First-principles data

## In4TeSe3 (P3m1)
r2SCAN+rVV10 results
shear modulus: 15 GPa
Young's modulus: 37 GPa

## KCu2SiSe4 (I-42m, tetragonal)
r2SCAN+rVV10 results
shear modulus: 18 GPa
Young's modulus: 48 GPa

## PbHg3In2Te8 (P-4, tetragonal)
r2SCAN+rVV10 results
shear modulus: 13 GPa
Young's modulus: 35 GPa

## Y11ScCo35GaB24 (Cm, monoclinic)
r²SCAN results
shear modulus: 137 GPa
Young's modulus: 337 GPa

## K2Ba5F12 (P1, triclinic)
r2SCAN+rVV10 results
shear modulus: 15 GPa
Young's modulus: 41 GPa

## TiHg (P4/nmm, tetragonal)
r²SCAN results
shear modulus: 38 GPa
Young's modulus: 101 GPa

## Ca2LaMg2Si2O8(AsO4) (I41/acd)
r²SCAN results
shear modulus: 73 GPa
Young's modulus: 185 GPa

## ScGeTe3 (R-3, rhombohedral)
r2SCAN+rVV10 results
shear modulus: 17 GPa
Young's modulus: 43 GPa

## HfV2MoO10 (Pc, monoclinic)
r2SCAN+rVV10 results
shear modulus: 32 GPa
Young's modulus: 77 GPa

## CaIr (I41/amd, tetragonal)
r²SCAN results
shear modulus: 38 GPa
Young's modulus: 100 GPa

## NaY3Sc4Si3Te (P4/nmm)
r²SCAN results
shear modulus: 40 GPa
Young's modulus: 99 GPa

## Al2Si2Te7 (C2, monoclinic)
r²SCAN results
shear modulus: 12 GPa
Young's modulus: 31 GPa

## MgPd2Al2 (P4/mbm, tetragonal)
r²SCAN results
shear modulus: 54 GPa
Young's modulus: 142 GPa

## SrPt (Fm-3m, cubic)
r²SCAN results
shear modulus: 20 GPa
Young's modulus: 52 GPa

## Ba2CaGa2N4 (Pnna, orthorhombic)
r2SCAN+rVV10 results
shear modulus: 35 GPa
Young's modulus: 92 GPa

## Y2(CN2)3 (C2/m)
r²SCAN results
shear modulus: 46 GPa
Young's modulus: 122 GPa

## ordered Mg0.75Hg0.25Se (Pm-3m, cubic)
r2SCAN+rVV10 results
shear modulus: 37 GPa
Young's modulus: 93 GPa

## Li2Zr9C6O6 (C2/m)
r²SCAN results
shear modulus: 81 GPa
Young's modulus: 202 GPa

## KZr4N5 (R-3m, rhombohedral)
GGA-PBEsol results
shear modulus: 100 GPa
Young's modulus: 252 GPa

## Hf2Ti6WN9 (R3m, rhombohedral)
r²SCAN results
shear modulus: 159 GPa
Young's modulus: 402 GPa

## LaErO3 (P3m1, trigonal)
r²SCAN results
shear modulus: 33.6 GPa
Young's modulus: 93 GPa

## GdSnI8O23Cl (P1, triclinic)
r2SCAN+rVV10 results
shear modulus: 17 GPa
Young's modulus: 45 GPa

## I-phase Cu2MoS4
r2SCAN+rVV10 results
shear modulus: 22 GPa
Young's modulus: 54 GPa

## FeO2 (P42/mnm, tetragonal)
r²SCAN results
shear modulus: 71 GPa
Young's modulus: 181 GPa

## HgRh2S4 (Fd-3m)
r²SCAN results
shear modulus: 38 GPa
Young's modulus: 102 GPa

## CdPtO2(OH)2 (C2/m, monoclinic)
r2SCAN+rVV10 results
shear modulus: 28 GPa
Young's modulus: 79 GPa

## alpha-quartz-type FePO4
r²SCAN results
shear modulus: 18 GPa
Young's modulus: 44 GPa

## ScHf5N4 (C2/m, monoclinic)
r²SCAN results
shear modulus: 118 GPa
Young's modulus: 297 GPa

## Na2RhF6 (P-31m)
r²SCAN results
shear modulus: 24 GPa
Young's modulus: 61 GPa

## ScTiP2 (R-3m, rhombohedral)
r2SCAN+rVV10 results
shear modulus: 80 GPa
Young's modulus: 197 GPa

## K16Cd8Te15 (P1, triclinic)
r2SCAN+rVV10 results
shear modulus: 7 GPa
Young's modulus: 18 GPa

## alpha-Zn2V2O7 (C2/c, monoclinic)
r²SCAN results
shear modulus: 32 GPa
Young's modulus: 81 GPa